{"compound": "AcGaF6", "space_group": "R-3m", "system": "neutral F vacancy, 24-atom cell", "method": "HSE06", "mean outward NN displacement Δr around the defect [Å]": -0.182, "greatest distance moved by any host atom [Å]": 0.184}
{"compound": "trigonal Zr4Sn2CN", "space_group": "P-3m1", "system": "neutral vacant Zr site (next to 3 N), periodic cell with 32 atoms", "method": "r2SCAN", "mean outward NN displacement Δr around the defect [Å]": 0.097, "greatest distance moved by any host atom [Å]": 0.101}
{"compound": "TiTa2NbC3", "space_group": "R3m", "system": "neutral Ti-on-Ta antisite (site 1 of 2), 28-atom cell", "method": "r2SCAN", "mean outward NN displacement Δr around the defect [Å]": -0.015, "greatest distance moved by any host atom [Å]": 0.022}
{"compound": "rhombohedral indium aluminum arsenide (In3AlAs4)", "space_group": "R-3m", "system": "neutral antisite Al on the As sublattice (next to 6 In), periodic cell with 32 atoms", "method": "r2SCAN", "mean outward NN displacement Δr around the defect [Å]": 0.113, "greatest distance moved by any host atom [Å]": 0.133}